When InGa2AlSb3As [P1] is calculated with HISS, the calculated bandgap is 1.31 eV.

We ran PBEsol+D3(BJ) on AlSnSe3 [P-31m] (remark: doubtful: the gap is so narrow that the bands may be inverted) and found that its hole eff. mass (directional harmonic avg.) is 0.485 m0.

When BiTaO4 [Cmc21] is calculated with PBEsol (remark: without LO-TO splitting), the maximum zone-center phonon frequency (no LO-TO splitting) is 892 cm-1.

We ran PET-OMat-S (machine-learned potential) on Ti5WCu2 [I4/mmm] and found that its isotropic shear modulus μ (Hill approximation) is 34.41 GPa, its VRH Young's modulus is 94.66 GPa, its stiffness matrix element C11 is 204.9 GPa, its stiffness matrix element C12 is 74.26 GPa, its stiffness matrix element C13 is 107.2 GPa and its stiffness matrix element C33 is 155.8 GPa.